Task: estimate the HSE06 result for a (100) slab of CuRuSr2O6 (space group I4/m) (thickness t = 5.2 Å).
Answer: ionization potential 5.70 eV